Simulation summary

crystal, system, method, remark, result
β-Si3N4(0001) surface with 6.0 NH2 and 6.0 NH groups per nm², "N atom (in C4H15HfN4; bonded to 2 C and Hf; one of 2 alike) of the adsorbed product of the step N-Hf(NMe2)3* + N2H4 → N-Hf(NMe2)2(NHNH2)* + HNMe2 (earlier: Hf(NMe2)4 binds at N-H and loses NMe2 as HNMe2), coverage 0.67 × 10¹⁴ cm⁻²", r2SCAN+rVV10, the product may have lower forms, N-C bond length (min) 1.44 Å; longest N–C bond 1.45 Å; N–Hf bond length 2.06 Å; height h above the top non-H atom of the adsorbate-free slab 3.0 Å
α-cristobalite SiO2(101) with 4.9 single silanols per nm², "N atom (in C9H27N3Sn; bonded to 2 C and Sn) of reacted Sn(iPr)(NMe2)3 (turned into C9H27N3Sn (with H2 from the slab, on O)), coverage 0.61 per nm²", r2SCAN+rVV10, other products may be lower, N-C bond length (min) 1.44 Å; longest N–C bond 1.45 Å; N–Sn bond length 2.08 Å; height h above the top non-H atom of the adsorbate-free slab 4.0 Å
"InGaZnO4 (amorphous, bare surface)", "N atom (bonded to 2 C and Hf, and to Ga of the surface) of intact adsorbed Hf(NMe2)4, coverage 0.86 × 10¹⁴ cm⁻²", r2SCAN+rVV10, "one small patch, and a learned potential made the glass; partly dissociated, with a bond stretched by over 18%", N-C bond length (min) 1.47 Å; longest N–C bond 1.48 Å; N–Hf bond length 2.29 Å; distance from adsorbate N to the bonded surface Ga atom 2.05 Å; height h above the top non-H atom of the adsorbate-free slab 0.0 Å
bare wurtzite ZnO(10-10), "N atom (in C3H8N; bonded to 2 C, and to 2 Zn of the surface) of the adsorbed product of the step Hf(NEtMe)4 → Hf(NEtMe)3* + NEtMe*, coverage 0.75 per nm²", r2SCAN+rVV10, the product may have lower forms, N-C bond length (min) 1.47 Å; longest N–C bond 1.48 Å; distance from adsorbate N to the bonded surface Zn atom 2.05 Å; height h above the top non-H atom of the adsorbate-free slab 1.6 Å
clean (110)-oriented NiAl surface, "N atom (bonded to 2 C and Al, and to Al of the surface; one of 2 alike) of intact adsorbed Al(NMe2)3, coverage 1.08 × 10¹⁴ cm⁻²", r2SCAN+rVV10, -, N-C bond length (min) 1.47 Å; longest N–C bond 1.48 Å; N–Al bond length 1.99 Å; distance from adsorbate N to the bonded surface Al atom 2.04 Å; height h above the top non-H atom of the adsorbate-free slab 2.4 Å
a-Al2O3 (7.2 OH/nm²), "N atom (in C8H25MoN4; bonded to 2 C and Mo; one of 2 alike) of reacted Mo(NMe2)4 (turned into C8H25MoN4 (with H from the slab, on O)), coverage 0.90 × 10¹⁴ cm⁻²", r2SCAN+rVV10, "one small patch, and a learned potential made the glass; the surface is metastable, as it has a lower form; other products may be lower", N-C bond length (min) 1.45 Å; longest N–C bond 1.46 Å; N–Mo bond length 1.94 Å; height h above the top non-H atom of the adsorbate-free slab 2.6 Å
bare Ru(0001), "N atom (bonded to 2 C and Si, and to Ru of the surface) of intact adsorbed SiMe3(NEt2), coverage 0.99 per nm²", r2SCAN+rVV10, -, N-C bond length (min) 1.48 Å; longest N–C bond 1.49 Å; N–Si bond length 1.82 Å; distance from adsorbate N to the bonded surface Ru atom 2.51 Å; height h above the top non-H atom of the adsorbate-free slab 2.6 Å
Si(100)-(2×1) with the dangling bond of every dimer atom saturated by one F, "N atom (in C5H5N; bonded to 2 C, and to Si of the surface) of reacted pyridine (inserted into a surface Si-Si bond), coverage 0.85 × 10¹⁴ cm⁻²", r2SCAN+rVV10, other products may be lower, N-C bond length (min) 1.39 Å; longest N–C bond 1.47 Å; distance from adsorbate N to the bonded surface Si atom 1.74 Å; height h above the top non-H atom of the adsorbate-free slab -0.1 Å